Simulation summary

1. tetragonal Nb8Ni2SnSi [P422]: PW91 (remark: doubtful: it includes the strain energy of another functional's geometry) enthalpy of mixing ΔH_mix from the P4/mcc end members Nb4NiSi and Nb4NiSn 25.81 meV/atom